Calculated properties

compound	space group	system	method	remark	calculated HOMO-LUMO gap [eV]
rhombohedral Ba2BiO6Ta	-	point defect C_O, site fraction 1/18	EV93	-	0.577
triclinic MnO5SiZn	P-1	point defect Va_Si⁰, 32 atoms/cell	PBEsol	not the ground state	0.020
monoclinic Ga2In2NSb3	C2	point defect C_N, site fraction 1/4	HSE06	-	0.000
monoclinic GaIn6N8Sc	C2/m	point defect Va_N⁰ (site 2 of 4), 32 atoms/cell	r2SCAN	-	0.000